Computed values

Formula  System  Functional  Remark  Result
bare NiSi (010) substrate (Pnma axes, b < a, c)  C atom (bonded to 3 H and C; one of 4 alike) of intact adsorbed Hf(NEtMe)4, areal coverage of 0.44 per square nanometer  r2SCAN+rVV10  the thin slab distorts; the surface is metastable, as it has a lower form  bond length C-H 1.09 Å; bond length C-C 1.53 Å; height above the adsorbate-free surface's top heavy atom 6.4 Å
bare monoclinic HfO2(001)  C atom (in C3H7O; bonded to 3 H and C; one of 2 alike) of reacted iPrOH (split into C3H7O (on Hf) and H (on O)), coverage 0.95 per nm²  r2SCAN+rVV10  the surface is metastable, as it has a lower form; other products may be lower  bond length C-H 1.09 Å; bond length C-C 1.52 Å; height above the adsorbate-free surface's top heavy atom 2.6 Å
hydroxylated α-Al2O3(0001) (15.3 bridging OH/nm²)  C atom (in a molecule with no bond to the surface; bonded to H, 2 C and Zr; one of 5 alike) of intact adsorbed ZrCp(NMe2)3, areal coverage of 0.73 per square nanometer  r2SCAN+rVV10  -  bond length C-H 1.08 Å; shortest bond length C-C 1.41 Å; longest bond length C-C 1.42 Å; bond length C-Zr 2.53 Å; height above the adsorbate-free surface's top heavy atom 4.3 Å
Ru(0001)-(2×2) with 0.25 ML of O in hcp sites  C atom (bonded to 2 H and 2 C) of intact adsorbed Si(nPr)(OMe)3, areal coverage of 0.57 per square nanometer  r2SCAN+rVV10  -  bond length C-H 1.10 Å; shortest bond length C-C 1.52 Å; longest bond length C-C 1.54 Å; height above the adsorbate-free surface's top heavy atom 2.4 Å
low-cristobalite SiO2 (101) facet terminated by single silanols at 4.9/nm²  C atom (in a molecule with no bond to the surface; bonded to 2 H, O and C; one of 3 alike) of intact adsorbed B(OEt)3, areal coverage of 0.61 per square nanometer  r2SCAN+rVV10  -  bond length C-H 1.09 Å; bond length C-O 1.45 Å; bond length C-C 1.51 Å; height above the adsorbate-free surface's top heavy atom 1.6 Å
pristine GaN(10-10)  C atom (in C8H13Pt; bonded to 3 H and Pt; one of 2 alike) of reacted Pt(MeCp)Me3 (split into C8H13Pt (on Ga and N) and CH3 (on Ga)), areal coverage of 1.01 per square nanometer  r2SCAN+rVV10  other products may be lower  bond length C-H 1.09 Å; bond length C-Pt 2.10 Å; height above the adsorbate-free surface's top heavy atom 3.1 Å
NH2- and NH-covered beta-phase Si3N4(0001) (6.0 and 6.0 per nm², respectively)  C atom (bonded to 3 H and O; one of 4 alike) of intact adsorbed Ti(OMe)4, areal coverage of 0.67 per square nanometer  r2SCAN+rVV10  -  bond length C-H 1.10 Å; bond length C-O 1.40 Å; height above the adsorbate-free surface's top heavy atom 3.5 Å
hydroxylated monoclinic ZrO2(-111) surface (4.5 bridging OH/nm²)  C atom (bonded to 3 H and C; one of 3 alike) of intact adsorbed dicobalt hexacarbonyl tert-butylacetylene, areal coverage of 0.75 per square nanometer  r2SCAN+rVV10  at best metastable, as a reacted form is lower  bond length C-H 1.09 Å; bond length C-C 1.54 Å; height above the adsorbate-free surface's top heavy atom 3.5 Å
bare Ge(100), with buckled dimers (p(2×2))  C atom (bonded to 3 H and C; one of 2 alike) of intact adsorbed AlMe2(OiPr), coverage 0.78 per nm²  r2SCAN+rVV10  -  bond length C-H 1.09 Å; bond length C-C 1.51 Å; height above the adsorbate-free surface's top heavy atom 2.0 Å
clean (010) surface of β-Ga2O3  C atom (in C6H18HfN3; bonded to 3 H and N; 2.4 Å above the adsorbate-free surface's top heavy atom) of the adsorbed product of the step Hf(NMe2)4 → Hf(NMe2)3* + NMe2*, areal coverage of 0.73 per square nanometer  r2SCAN+rVV10  the surface is metastable, as it has a lower form; the product may have lower forms  bond length C-H 1.09 Å; bond length C-N 1.48 Å